Computed values

Hf2TiGeC4 [P3m1]
functional: PET-MAD-S 1.6 (machine-learned potential)
lowest zone-centre optic mode frequency (negative when imaginary): 60.32 cm⁻¹
direction-averaged lattice contribution to the thermal conductivity at 300 K: 34.17 W/m-K
κ_L (⊥ c, 300 K): 45.36 W/m-K
lattice thermal conductivity κ_L along c at 300 K: 11.79 W/m-K
isotopically pure lattice thermal conductivity κ_pure at 300 K, averaged over x, y and z: 37.06 W/m-K

InGaN2 [P3m1], under 6 GPa
functional: GGA-PBEsol
lowest zone-centre optic mode frequency (negative when imaginary): 101.2 cm⁻¹
direction-averaged lattice contribution to the thermal conductivity at 300 K: 90.44 W/m-K
κ_L (⊥ c, 300 K): 98.04 W/m-K
lattice thermal conductivity κ_L along c at 300 K: 75.23 W/m-K
isotopically pure lattice thermal conductivity κ_pure at 300 K, averaged over x, y and z: 95.27 W/m-K

V2Al [Cmcm]
functional: r²SCAN
lowest zone-centre optic mode frequency (negative when imaginary): 164.9 cm⁻¹

Sc2AuAl [P4/mmm]
functional: PET-OMat-S (machine-learned potential)
lowest zone-centre optic mode frequency (negative when imaginary): 89.76 cm⁻¹

Al2B6N5P3 [P3m1]
functional: GGA-PBEsol
lowest zone-centre optic mode frequency (negative when imaginary): 88.00 cm⁻¹

GaAl2As2Sb [I-4m2]
functional: DFT-LDA
lowest zone-centre optic mode frequency (negative when imaginary): 65.25 cm⁻¹

MnCoTe [F-43m], uniaxial strain ε = +3% along [111]
functional: r²SCAN
lowest zone-centre optic mode frequency (negative when imaginary): 175.6 cm⁻¹

ZrPtNi4 [F-43m], under 2.5 GPa
functional: vdW-DF2
lowest zone-centre optic mode frequency (negative when imaginary): 107.6 cm⁻¹

CdZn2SeTe2 [P2], uniaxially strained by +2.4% along [010], zero transverse strain
functional: DFT-LDA
lowest zone-centre optic mode frequency (negative when imaginary): 22.09 cm⁻¹

ZrCuInAl [Pmmm]
functional: HSE
lowest zone-centre optic mode frequency (negative when imaginary): 80.69 cm⁻¹

KCuCl2 [I-42d]
functional: r²SCAN+D4
lowest zone-centre optic mode frequency (negative when imaginary): 50.34 cm⁻¹
one-third of the trace of the high-frequency dielectric tensor: 3.168
isotropically averaged refractive index n(λ → ∞): 1.780

InB3As2Sb2 [P-4m2], on the lattice of InB3P2Sb2
functional: r²SCAN
lowest zone-centre optic mode frequency (negative when imaginary): 51.05 cm⁻¹

GeSn4C [Cm], under 1.5 GPa
functional: HSE
lowest zone-centre optic mode frequency (negative when imaginary): 34.76 cm⁻¹

Ga2SeTe2 [R-3m]
functional: rVV10
lowest zone-centre optic mode frequency (negative when imaginary): -87.28 cm⁻¹

Fr2BaSrF6 [Fm-3m], +2% biaxial strain in the (111) plane
functional: GGA-PBEsol
lowest zone-centre optic mode frequency (negative when imaginary): -67.96 cm⁻¹

InGa2AlAs4 [Amm2], uniaxially strained by -3% along [100], zero transverse strain
functional: GGA-PBEsol
lowest zone-centre optic mode frequency (negative when imaginary): 38.38 cm⁻¹